Computed values

[PBEsol] Ta7Ir in Pm-3, cubic: ν (Hill average) = 0.322, longitudinal sound velocity vl (polycrystalline) = 4.532 km/s, S-wave velocity of the polycrystalline material = 2.324 km/s, θD from elastic constants = 299.5 K
[HSE06] Pt5Li in P4/mmm, tetragonal: lowest optical phonon frequency at Γ (imaginary shown as negative) = 40.48 1/cm
[r2SCAN+D3(BJ)-ATM] brookite TiO2 in Pbca, orthorhombic, +4.5% shear, axes [100] and [001]: total energy per atom referenced to zero strain = 7.475 meV per atom, τ = 4.979 GPa
[r2SCAN] Ta2MoCO2 in Pm, monoclinic: mean distance between the oxygen site and the 5 closest atoms = 2.228 Å